DFT results

Crystal; Space group; Method; Volume per atom [Å^3/atom]
Mg2PbGeN4; Pmn21; DFT-LDA; 13
CuAgAl2C2O2Cl8; P1; rVV10; 24
Mg2Zn3O5; I-4m2; PET-OMAD-S+D3(BJ) (machine-learned potential); 12
TiZn2Ge; P4/mmm; PET-MAD-S 1.6 (machine-learned potential); 15